[DFT-r2SCAN] cubic perovskite BaMoO3(211) surface (#221): surface energy = 1.4 J/m^2
[DFT-r2SCAN] Cu2Al3(10-10) surface (#164): surface energy = 1.2 J/m^2
[DFT-r2SCAN] LuNiAl(10-10) surface (#189), non-spin-polarized: surface energy = 1.8 J/m^2
[DFT-r2SCAN] Mn3FeCo4(111) surface (#123): surface energy = 2.7 J/m^2